Simulation summary

HSE06 + Boltzmann transport with a constant mean free path run on ThCr2Si2-type ScCo2Si2, r2SCAN structure (remark: not checked against measurements) finished: transverse orbital magnetoresistance Δρ/ρ (averaged over three axes, with field times mean free path at 100 T nm) = 0.25 %, transverse orbital magnetoresistance Δρ/ρ (averaged over three axes, with field times mean free path at 1000 T nm) = 11 %, longitudinal orbital magnetoresistance Δρ/ρ (averaged over three axes, with field times mean free path at 100 T nm) = 0.14 %, longitudinal orbital magnetoresistance Δρ/ρ (averaged over three axes, with field times mean free path at 1000 T nm) = 8.8 %
PBEsol + Boltzmann transport with a constant mean free path run on SrAuIn (Pnma, #62), r2SCAN structure, axes b < a < c (remark: not checked against measurements) finished: transverse orbital magnetoresistance Δρ/ρ (averaged over three axes, with field times mean free path at 100 T nm) = 3.0 %, transverse orbital magnetoresistance Δρ/ρ (averaged over three axes, with field times mean free path at 1000 T nm) = 69 %, longitudinal orbital magnetoresistance Δρ/ρ (averaged over three axes, with field times mean free path at 100 T nm) = 1.4 %, longitudinal orbital magnetoresistance Δρ/ρ (averaged over three axes, with field times mean free path at 1000 T nm) = 23 %
r2SCAN + SOC + Boltzmann transport with a constant mean free path run on BaCuBi (P63/mmc), r2SCAN structure (remark: not checked against measurements; without dispersion, so weakly bound layers or chains may lie too far apart; its Fermi surface is small, so slight doping could change this greatly; it has a gap, or nearly one, in some functional, so may be no metal) finished: transverse orbital magnetoresistance Δρ/ρ (averaged over three axes, with field times mean free path at 100 T nm) = 2.8 %, transverse orbital magnetoresistance Δρ/ρ (averaged over three axes, with field times mean free path at 1000 T nm) = 180 %, longitudinal orbital magnetoresistance Δρ/ρ (averaged over three axes, with field times mean free path at 100 T nm) = 0.10 %, longitudinal orbital magnetoresistance Δρ/ρ (averaged over three axes, with field times mean free path at 1000 T nm) = 1.7 %
PBEsol + Boltzmann transport with a constant mean free path run on Pt2B (P6_3/mmc, #194), r2SCAN structure (remark: not checked against measurements; the lattice has imaginary phonons at 295 K in one or more functionals) finished: transverse orbital magnetoresistance Δρ/ρ (averaged over three axes, with field times mean free path at 100 T nm) = 0.90 %, transverse orbital magnetoresistance Δρ/ρ (averaged over three axes, with field times mean free path at 1000 T nm) = 27 %, longitudinal orbital magnetoresistance Δρ/ρ (averaged over three axes, with field times mean free path at 100 T nm) = 0.38 %, longitudinal orbital magnetoresistance Δρ/ρ (averaged over three axes, with field times mean free path at 1000 T nm) = 9.0 %
LAK + Boltzmann transport with a constant mean free path run on ZrNiAl (P-62m, #189), r2SCAN structure (remark: not checked against measurements) finished: transverse orbital magnetoresistance Δρ/ρ (averaged over three axes, with field times mean free path at 100 T nm) = 1.0 %, transverse orbital magnetoresistance Δρ/ρ (averaged over three axes, with field times mean free path at 1000 T nm) = 35 %, longitudinal orbital magnetoresistance Δρ/ρ (averaged over three axes, with field times mean free path at 100 T nm) = 0.40 %, longitudinal orbital magnetoresistance Δρ/ρ (averaged over three axes, with field times mean free path at 1000 T nm) = 14 %
r2SCAN + Boltzmann transport with a constant mean free path run on Hf5Sn3 (P63/mcm), r2SCAN structure (remark: not checked against measurements) finished: transverse orbital magnetoresistance Δρ/ρ (averaged over three axes, with field times mean free path at 100 T nm) = 2.5 %, transverse orbital magnetoresistance Δρ/ρ (averaged over three axes, with field times mean free path at 1000 T nm) = 48 %, longitudinal orbital magnetoresistance Δρ/ρ (averaged over three axes, with field times mean free path at 100 T nm) = 1.0 %, longitudinal orbital magnetoresistance Δρ/ρ (averaged over three axes, with field times mean free path at 1000 T nm) = 16 %
PBEsol + Boltzmann transport with a constant mean free path run on AuGa (Pnma, #62), r2SCAN structure, axes b < a < c (remark: not checked against measurements) finished: transverse orbital magnetoresistance Δρ/ρ (averaged over three axes, with field times mean free path at 100 T nm) = 1.9 %, transverse orbital magnetoresistance Δρ/ρ (averaged over three axes, with field times mean free path at 1000 T nm) = 44 %, longitudinal orbital magnetoresistance Δρ/ρ (averaged over three axes, with field times mean free path at 100 T nm) = 0.85 %, longitudinal orbital magnetoresistance Δρ/ρ (averaged over three axes, with field times mean free path at 1000 T nm) = 16 %
r2SCAN + SOC + Boltzmann transport with a constant mean free path run on A15 Zr3Au, r2SCAN structure (remark: not checked against measurements) finished: transverse orbital magnetoresistance Δρ/ρ (averaged over three axes, with field times mean free path at 100 T nm) = 1.5 %, transverse orbital magnetoresistance Δρ/ρ (averaged over three axes, with field times mean free path at 1000 T nm) = 46 %, longitudinal orbital magnetoresistance Δρ/ρ (averaged over three axes, with field times mean free path at 100 T nm) = 0.65 %, longitudinal orbital magnetoresistance Δρ/ρ (averaged over three axes, with field times mean free path at 1000 T nm) = 9.5 %
PBEsol + Boltzmann transport with a constant mean free path run on orthorhombic PdSn, r2SCAN structure, axes b < a < c (remark: not checked against measurements) finished: transverse orbital magnetoresistance Δρ/ρ (averaged over three axes, with field times mean free path at 100 T nm) = 1.6 %, transverse orbital magnetoresistance Δρ/ρ (averaged over three axes, with field times mean free path at 1000 T nm) = 34 %, longitudinal orbital magnetoresistance Δρ/ρ (averaged over three axes, with field times mean free path at 100 T nm) = 0.56 %, longitudinal orbital magnetoresistance Δρ/ρ (averaged over three axes, with field times mean free path at 1000 T nm) = 11 %
r2SCAN + SOC + Boltzmann transport with a constant mean free path run on Zr5Sn3P (P63/mcm), r2SCAN structure (remark: not checked against measurements) finished: transverse orbital magnetoresistance Δρ/ρ (averaged over three axes, with field times mean free path at 100 T nm) = 4.3 %, transverse orbital magnetoresistance Δρ/ρ (averaged over three axes, with field times mean free path at 1000 T nm) = 92 %, longitudinal orbital magnetoresistance Δρ/ρ (averaged over three axes, with field times mean free path at 100 T nm) = 1.8 %, longitudinal orbital magnetoresistance Δρ/ρ (averaged over three axes, with field times mean free path at 1000 T nm) = 26 %
PBEsol + Boltzmann transport with a constant mean free path run on BaPt (P6_3/mmc, #194), r2SCAN structure (remark: not checked against measurements) finished: transverse orbital magnetoresistance Δρ/ρ (averaged over three axes, with field times mean free path at 100 T nm) = 4.6 %, transverse orbital magnetoresistance Δρ/ρ (averaged over three axes, with field times mean free path at 1000 T nm) = 100 %, longitudinal orbital magnetoresistance Δρ/ρ (averaged over three axes, with field times mean free path at 100 T nm) = 2.3 %, longitudinal orbital magnetoresistance Δρ/ρ (averaged over three axes, with field times mean free path at 1000 T nm) = 33 %
PBEsol + Boltzmann transport with a constant mean free path run on Y3Rh3Ga8 (Immm, #71), r2SCAN structure, axes a < b < c (remark: not checked against measurements) finished: transverse orbital magnetoresistance Δρ/ρ (averaged over three axes, with field times mean free path at 100 T nm) = 4.4 %, transverse orbital magnetoresistance Δρ/ρ (averaged over three axes, with field times mean free path at 1000 T nm) = 88 %, longitudinal orbital magnetoresistance Δρ/ρ (averaged over three axes, with field times mean free path at 100 T nm) = 2.3 %, longitudinal orbital magnetoresistance Δρ/ρ (averaged over three axes, with field times mean free path at 1000 T nm) = 28 %